First-principles data

Within HISS, Cl-decorated O vacancy near the interface of amorphous HfO2 on amorphous SiO2 (0.3 Å into the amorphous HfO2 from interface 1) (remark: one site in one model; not checked against measurements) is found to have a binding energy (positive if bound) relative to a free Cl atom (charge +1 before and after) of 4.34 eV, a binding energy (positive if bound) relative to a free Cl atom (charge 0 before and after) of 1.72 eV and a binding energy (positive if bound) relative to a free Cl atom (Fermi level at the CBM of amorphous HfO2) of 4.63 eV.